First-principles data

| Formula | Case | Theory | Energy of mixing from Hf2TiSnS8 and Zr2TiSnS8 as such sheets [meV/atom] |
|---|---|---|---|
| Hf1 S8 Sn1 Ti1 Zr1 | free-standing 2D crystal | CHGNet 0.3.0+D3(BJ) (machine-learned potential) | 0.325 |